First-principles data

According to r2SCAN molecular dynamics, one impact of a neutral 25 eV H atom on rearranged NH2/NH-functionalized a-Si3N4 surface (incident along the normal, aimed at a point 0.1 Å from the highest Si atom, on a line that passes 0.60 Å from H 0.7 Å above the top and 0.66 Å from N at the top, slab at 0 K) (remark: not checked against measurements; one trajectory, not a mean; a learned potential made the glass) has a final kinetic energy of the scattered H atom of 19.74 eV, an E_f/E_i of the scattered H of 79.0 %, an angle of emergence of the backscattered H from the normal of 41 degrees and a scattering angle θ of reflected hydrogen (from the direction of incidence) of 139 degrees.